Formula & Space group & System & Method & Remark & Residual resistivity in the dilute limit [μΩ cm per at.%] \\
\hline
gold & Fm-3m, no. 225 & substitutional Hf dopant ($\mathrm{Hf_{Au}}$) & r2SCAN + defect scattering theory & - & 9.85 \\
AlMo$_3$ & Pm-3n, no. 223 & hydrogen displaced off-center from the molybdenum lattice site & RPBE + defect scattering theory & not checked against measurements & 46.1 \\